[DFT (PBEsol)] tetragonal K2TaNbO6 [I4mm, No. 107]: energy of mixing ΔE_mix (reference states: KNbO3 and KTaO3, both in space group P4mm) = 1.904 meV atom⁻¹